Calculated properties

- bixbyite In₂O₃, substitutional Tc impurity at the In site (TcIn), charge +2, spin 1, on the In site with 6 O at a mean 2.19 Å, about C2 symmetry, nucleus: In with 6 O at 2.12 to 2.31 Å, 3.38 Å from the atom with the most spin, mean of 2 alike: DD-PBE0 on HSE06 geometries NQCC of ¹¹⁵In 131 MHz, spin-up minus spin-down electron count in the atom's Voronoi cell 0.008 electrons